Calculated properties

compound, space group, case, functional, remark, result
2H-YCuO2, -, P = 5 GPa, DFT (PBEsol), -, lowest ω_opt(Γ) (< 0 if imaginary) 28.16 cm-1
ordered Sn0.5Ge0.4Si0.1, No. 44, P = 6 GPa, PET-OMat-S (machine-learned potential), -, cell volume per atom 26.6 Å^3/atom
MgAu2Se4, No. 88, -, DFT (PBEsol), doubtful: the gap is so narrow that the bands may be inverted, hole conductivity effective mass (directional harmonic mean) 0.741 m₀
AgCu2Bi, No. 59, -, PET-OMat-S (machine-learned potential), -, formation energy 0.16 eV atom⁻¹